First-principles data

crystal, space group, system, functional, remark, result
α-quartz SiO2, P3221, "interstitial Ag, net spin 0 μB at charge +1 and 1 μB at charge 0", r2SCAN, one charge is never the lowest (negative U); one vibration describes it poorly; such values missed their lab check, "Huang Rhys factor (charge +1, from the geometry of charge 0) 150; effective phonon energy (charge +1, along the +1/0 configuration coordinate) 13 meV; effective phonon energy (charge 0, along the +1/0 configuration coordinate) 12 meV; emission width at 0 K (hole capture at charge 0) 0.56 eV"
monoclinic HfO2, P21/c, "Si on Hf's site, net spin 0 μB at charge 0 and 1 μB at charge -1, in a metastable form at charge 0", DD-r2SCAN, one vibration describes it poorly; from an extrapolated curve; such values missed their lab check, "Huang Rhys factor (charge -1, from the geometry of charge 0) 89"